DFT results

## In-Ga-Zn oxide (amorphous, 1:1:2 metal atomic ratio), O atom (bonded to 2 In and 1 Zn; 3.61 Å from the defect) at interstitial H (charge -1; as a hydroxyl; nearest metals Zn at 2.3 Å, Zn at 2.4 Å, In at 2.5 Å, Ga at 2.6 Å and Ga at 2.8 Å)
HSE06 on r²SCAN geometries results
remark: such values missed their lab check; a learned potential made the glass; it may ionize in a larger cell; metals trap two of the electrons, and in HSE06 such forms are almost never as stable as charge +1
¹⁷O quadrupole coupling C_Q (eQV_zz/h): 5.16 MHz

## beta-gallium sesquioxide, Cu_i center, defects of charge +1, no scattering by free electrons or holes, mean over crystal directions
PBEsol (partly with r²SCAN force constants) + T-matrix and Boltzmann transport results
remark: the same calculation in r2SCAN missed its lab check on dopants that give free carriers; the defect's scattering is probably a little low
κL at 300 K with 1 × 10¹⁷ defects/cm³: 17.0 W/mK
lattice thermal conductivity at 300 K for a defect concentration of 1 × 10¹⁸ cm⁻³: 16.9 W/mK
lattice thermal conductivity (LTC) with 1 × 10^19 defects/cm^3 at T = 300 K: 16.6 W/mK
κph (T = 300 K, N_def = 1 × 10²⁰ cm⁻³): 14.2 W/mK
lattice thermal conductivity at 300 K for a defect concentration of 1 × 10²¹ cm⁻³: 8.12 W/mK

## polar Pca2₁ phase of ZrO2 with 9.38 cat.% Ce, fully relaxed (zero stress), one Zr29Ce3O64 SQS realization, single ferroelectric domain, Voigt axes 1 ∥ long lattice vector and 3 ∥ P counted from fluorite
hybrid DFT (HSE06) results
remark: not checked against measurements
elastic constant C11: 329 GPa
elastic constant C22: 396 GPa
elastic constant C33: 392 GPa
elastic constant C23: 135 GPa
elastic constant C13: 102 GPa
elastic constant C12: 131 GPa

## TiC (Fm-3m), Co migration by the vacancy mechanism, on C's site, paired with a vacancy of C, rich limits set by the pure elements or spontaneous vacancies, ignoring other compounds
RPBE on r²SCAN geometries results
remark: the same calculation in r2SCAN missed its lab check; a lower path may be missing; diffusion in real samples may be far faster
activation energy for diffusion including vacancy formation in the titanium-rich limit: 1.89 eV
activation energy for diffusion including vacancy formation in the carbon-rich limit: 2.40 eV

## amorphous Al2O3 with 7.2 OH per 100 Å² of surface, reaction [CH3S]* + MoCl5 → Cl* + [CH3S]MoCl4 at a full inhibitor layer of methanethiol (bound by MeSH + OH* → CH3S* + H2O; 4.5 per nm²), 1.11 nm² surface unit cell, gas-phase pressure of 10 Pa
transition-state theory on r²SCAN+rVV10 results
remark: not checked against measurements; from a constrained structure, not a true saddle; one patch of a glass that a learned potential made; the products lie above the transition state; the slab has a lower form; with estimated vibrations
Arrhenius parameter Ea for the rate constant from the adsorbed state at 400 °C: 0.32 eV
base-10 logarithm of the Arrhenius A factor for reaction from the adsorbed precursor state in s⁻¹ at 400 °C: 13.2
log10 of the rate constant from the adsorbed state in s⁻¹ at 400 °C: 10.8
log10 of the reactive sticking coefficient at 400 °C: 0.0

## B1 magnesium monoxide, C_O center, charge -1, spin 1/2, about D3d symmetry, nucleus: Mg with 5 O at 2.10 to 2.17 Å and 1 C at 2.11 Å, 2.11 Å from the atom with the most spin, mean of 6 alike
hybrid DFT (HSE06) results
remark: the isotropic part lacks core polarization
A_iso(²⁵Mg): -7.75 MHz
anisotropic ²⁵Mg hyperfine coupling constant b (A∥ = a + 2b): -1.35 MHz

## GaP (F-43m), Sn on Ga's site at the Ga core of the Lomer edge dislocation, Burgers vector 1/2⟨110⟩, line along ⟨110⟩, glide plane (001), core structure: 5/7 ring, one defect per 15.4 Å of line
DFT (r2SCAN) results
remark: the crystal between the cell's cores is strongly sheared
d_min(Sn–X) in bulk, X = any neighboring atom, charge state +1: 2.5 Å
Löwdin charge of Sn in the bulk, charge state +1: 0.58 e

## amorphous fluorinated silicon oxide (SiOF) with 7 at.% fluorine (simulation cell Si36F8O68), reaction Si-F + HF → Si-F + HF of one molecule with one Si-F bond, at one 1.58 Å bond picked for a low transition state, with the attacked Si bonded to F at 1.58, O at 1.60, O at 1.61 and O at 1.61 Å, and the leaving F to Si at 1.58 Å, the 2nd of 2 such
PBE0-D3(BJ) on r²SCAN+rVV10 geometries results
remark: the glass is a bond-switching model
computed E_LUMO − E_HOMO at Γ for the starting cell without the molecule: 8.47 eV
computed Eg(Γ) of the cell in the reactant complex: 8.43 eV
computed band gap Eg at Γ for the transition structure: 8.45 eV
computed Γ-point band gap of the product supercell: 8.47 eV

## SF6 adsorption complex on hydroxylated rutile SnO2(110) (4.7 terminal OH/nm², 4.7 bridging OH/nm²), molecular adsorption, coverage 0.78 nm⁻²
rev-vdW-DF2//r²SCAN+rVV10 results
remark: not checked against measurements; depends on the slab's thickness
adsorption energy E_ads (negative = exothermic): -0.21 eV

## Al(CH3)BrCl on Al-terminated Al3Ti(110)
rev-vdW-DF2 results
internal C-H bond length of the adsorbate: 1.10 Å
internal Al-Cl bond length of the adsorbate: 2.43 Å

## α-quartz silicon(IV) oxide (#154), Pb_Si center, charge +1, spin 1/2, about C1 symmetry, nucleus: Si with 4 O at 1.58 to 1.70 Å, 1.7 Å from the atom with the most spin
hybrid DFT (HSE06) results
remark: HSE06, which gave the structure, may spread the hole too far
spin density integrated over the atom's Voronoi cell: -0.016 electrons
spin-up minus spin-down s occupation in the atom's PAW sphere: -0.004 electrons
spin-up minus spin-down p occupation in the atom's PAW sphere: -0.011 electrons
integrated d spin density inside the atomic PAW sphere: -0.005 electrons

## Ru(0001) substrate with a pseudomorphic Ag coating
RPBE results
remark: the same calculation in r2SCAN+rVV10 missed its lab check on wetting
per-atom energy of deposited monolayer 1 relative to the unstrained bulk metal (negative if the film wets the substrate): -0.21 eV
per-atom energy of added monolayer 2 with the unstrained bulk metal as zero: 0.11 eV
per-atom energy of added monolayer 3 with the unstrained bulk metal as zero: 0.16 eV
Δγ = (EML/sub − E_sub − N E_bulk)/A: -0.51 J m⁻²
cohesive energy per atom of the first monolayer on the substrate, including film–substrate bonding, vs. free atoms (positive = bound): 2.22 eV
energy cost per atom of placing the first monolayer in the second layer, with the substrate's top layer above it: 1.38 eV

## gas-phase reaction Al(iPr-amd)(CH3)2 → Al(CH3CH(CH2)NC(CH3)NCH(CH3)CH3)(CH3) + CH4, iPr-amd: N,N'-diisopropylacetamidinate
transition-state theory on ωB97M(2)//PBE0-D3(BJ) with Lindemann falloff results
remark: the same calculation in ωB97M-V missed its lab check on main-group rates
log10(k_uni/s⁻¹) at 300 °C, 100 Pa N2 buffer gas: -14.0

## bare Cu(111), Cl atom (bonded to 3 Cu of the surface) of the adsorbed product of the step MoO2Cl2 → MoO2Cl* + Cl*, coverage 1.14 per nm²
RPBE ΔSCF on r²SCAN+rVV10 geometries results
remark: its lab check passed, but had no case like this; the product may have lower forms
binding energy of the Cl 2p3/2 photoemission line (zero at the Fermi level, calibrated using one measured line): 198.37 eV

## Si2N2O (Cmc21), O on N's site next to a vacancy of N, charge +1, spin 1/2, about C1 symmetry, nucleus: Si with 1 O at 1.62 Å and 2 N at 1.71 to 1.73 Å, 3.31 Å from the atom with the most spin
hybrid DFT (HSE06) results
remark: this charge is never the stable one; the isotropic part lacks core polarization
²⁹Si Fermi contact term: -240 MHz
anisotropic ²⁹Si hyperfine constant b (A∥ = a + 2b): -18.7 MHz

## TaN (tantalum(III) nitride) (#187), C_i center, C pushes one N aside and takes its lattice position, CH4/H2 atmosphere at 1 bar of each gas, barring compound formation
r²SCAN+rVV10 on rescaled r²SCAN geometries results
remark: not checked against measurements
common logarithm of the equilibrium C-to-host atom ratio in solid solution at 100 °C: -87.3
common logarithm of the equilibrium C-to-host atom ratio in solid solution at 400 °C: -45.8
common logarithm of the equilibrium C-to-host atom ratio in solid solution at 800 °C: -26.3

## SiH2I2 on a suspended single layer of MoS2, molecular adsorption, coverage 0.72 nm⁻²
r²SCAN+rVV10 results
remark: not checked against measurements
adsorption energy E_ads (negative = exothermic): -0.43 eV

## electron-induced loss of a singly charged oxygen cation from gas-phase SO2H2 leaving neutral S(O)H2 and 2 free electrons
B2GP-PLYP-D3(BJ)//ωB97X-D3(BJ) results
remark: not checked against measurements
reaction threshold energy from thermochemistry at 0 K: 17.94 eV

## bixbyite diindium trioxide, Zn_In-V_In, charge -1, spin 1/2, on the In site with 6 O at a mean 2.18 Å and the In site with 6 O at a mean 2.19 Å, about C1 symmetry, nucleus: Zn with 5 O at 2.04 to 2.17 Å, part of the defect, 2.73 Å from the atom with the most spin
hybrid DFT (HSE06) results
remark: the isotropic part lacks core polarization
⁶⁷Zn Fermi contact parameter a: -2.15 MHz
⁶⁷Zn dipolar hyperfine coupling T (A∥ = a_iso + 2T): 0.30 MHz

## bare, unpassivated (10-10) GaN, surface Ga atom (bonded to 3 N, and to O of the adsorbate; level with the adsorbate-free surface's top heavy atom) beside intact adsorbed acetic acid, surface coverage 1.01 nm⁻²
HSE06 ΔSCF on r²SCAN+rVV10 geometries results
remark: its lab check passed, but had no case like this; its calibration, in a metal, may not carry over; at best metastable, as a reacted form is lower
Ga 2p3/2 core-level binding energy (CLBE, from the surface's pre-adsorption vacuum level, aligned to one measured peak): 1121.91 eV

## amorphous In-Ga-Zn oxide (In:Ga:Zn = 3:1:2), O atom (bonded to 2 In and 2 Zn; 3.42 Å from the defect) at an O vacancy holding one H (charge +1; as H on metal; the missing O was bonded to 4 In; nearest metals In at 2.0 Å, In at 2.3 Å, In at 2.4 Å, In at 2.4 Å and In at 3.4 Å)
HSE06 on r²SCAN geometries results
remark: such values missed their lab check; a learned potential made the glass; the structure isn't a minimum in HSE06; includes a lasting rearrangement of the glass
¹⁷O quadrupole coupling C_Q (eQV_zz/h): 2.52 MHz

## HfZrO4 (Cmmm), interstitial Cu
DFT (r2SCAN) results
minimum Cu–O interatomic distance in charge state +2: 1.86 Å

## adsorbed Al(CH3CH(CH2)CH3)Cl2 on the Al-terminated (110) facet of Al3Ta
RPBE//rev-vdW-DF2 results
remark: the same calculation in rev-vdW-DF2 missed its lab check on binding energies
harmonic free energy of adsorption at 10 Pa and 200 °C: 0.45 eV
harmonic free energy of adsorption at 10 Pa and 300 °C: 0.73 eV
harmonic free energy of adsorption at 10 Pa and 400 °C: 1.01 eV

## the product complex of the gas-phase ligand exchange MoF6 + Al(CH3)3 → Mo(CH3)F5 + Al(CH3)2F, singlet
ωB97M-V//ωB97X-D3(BJ) results
remark: not checked against measurements
298 K enthalpy referenced to the isolated reactants: -198.4 kJ mol⁻¹

## water-solvated [GaCl2(OH)(H2O)2] complex, singlet, trigonal-bipyramidal structure
ωB97M-V/SMD//B3LYP-D4 with no outer waters results
WBI(Ga–Cl): 0.79
Wiberg bond index (WBI) between Ga and the hydroxo ligand: 0.69
lowest Ga–O(H2O) WBI: 0.29
max. WBI(Ga–OH2): 0.30

## In-Ga-Zn oxide (amorphous, 1:3:6 metal atomic ratio), Zn atom (neighbours O at 1.93, 1.95, 2.01 and 2.07 Å; nearest metal Zn at 3.09 Å; 4.46 Å from the defect) at an O vacancy (charge +1; the missing O was bonded to 1 In, 1 Ga and 2 Zn; nearest metals Ga at 1.8 Å, In at 2.0 Å, Zn at 2.1 Å, Zn at 2.1 Å and Zn at 3.5 Å)
HSE06 on r²SCAN geometries results
remark: a learned potential made the glass; this form is never the stable one in HSE06
s-like net spin within the atom's PAW radius: 0.003 electrons
on-site p spin magnetisation within the PAW radius: 0.004 electrons
on-site d spin population (PAW sphere): 0.001 electrons

## single Re atom on S-deficient freestanding monolayer 1H-MoS2, two neighbouring S atoms removed from the top surface
HSE06+rVV10 on r²SCAN+rVV10 geometries results
remark: not checked against measurements; a trap on the path costs more to leave; from below, a trap on the path costs more to leave
through-layer migration barrier for an atom landing on the upper face, relative to its landing site: 3.31 eV
crossing barrier from the lower face to the upper face, with the landed adatom as initial state: 0.07 eV

## gas-phase reaction MnCp(CO)2(PEt3) → MnCp(CO)2 + PEt3
PBE0-D3(BJ) results
reactant Mn-P distance to the leaving group: 2.199 Å
total bond order to the leaving ligand (Wiberg-Mayer analysis): 0.64
relaxed force constant of the bond that breaks: 189 N/m
QTAIM charge of the leaving ligand in the reactant: 0.22 e
vertical electronic dissociation energy (unrelaxed fragments): 258 kJ mol⁻¹

## hydrogen–potassium neutral-atom pair in isolation, lowest-energy spin-unrestricted solution found
scalar-relativistic r²SCAN results
expectation value of the S² operator with the atoms 0.25 Å apart: 2.00
expectation value of the S² operator with the atoms 0.3 Å apart: 0.49
expectation value of the S² operator with the atoms 0.35 Å apart: 0.28
expectation value of the S² operator with the atoms 0.4 Å apart: 0.15
expectation value of the S² operator with the atoms 0.45 Å apart: 0.14
expectation value of the S² operator with the atoms 0.5 Å apart: 0.23

## shorted capacitor of polar (Pca21) Hf0.5Zr0.5O2 (001) on W(110) and under Mo(110), 8 cation planes thick, ordered alloy, bcc W and bcc Mo strained to fit the film, abrupt single-domain model, polarization counted from cubic fluorite, polarized toward the top interface, at the interface that the polarization points toward
r²SCAN+rVV10 results
remark: not checked against measurements; the film reconstructed here
interlayer spacing between the last cation layer of the film and the first electrode layer: 2.56 Å
buckling of the first electrode layer: 0.31 Å
Bader charge per unit area of the electrode half nearer the interface: 0.39 e/nm²
mean QTAIM charge of the outermost O atoms in the film: -1.26 e
maximum height of the film's O atoms above its outermost cation plane: 1.10 Å

## gas-phase reaction Hf(OiPr)4 + H2S → Hf(OiPr)3(SH) + iPrOH
r²SCAN-D4//PBE0-D3(BJ) results
remark: not checked against measurements; the saddle lies below the separated products; the barrier from the reactants' complex may be much higher
one-step activation enthalpy at 298 K relative to the separated reactants: -5.1 kJ mol⁻¹

## SnO2 (tetragonal, P42/mnm) with 1.56% H occupancy of the O site (8.6×10²⁰ cm⁻³), periodic dopants in the neutral charge state, lattice vectors of the r2SCAN-relaxed undoped host, spin-orbit effects omitted
DFT (r2SCAN) results
remark: the same calculation in HSE06 missed its lab check
c-axis electron conductivity mass of the pristine host under equivalent rigid-band n-type doping: 0.332 m_0
optical effective mass perpendicular to the c axis (undoped host, rigid bands, same electron concentration): 0.405 m_0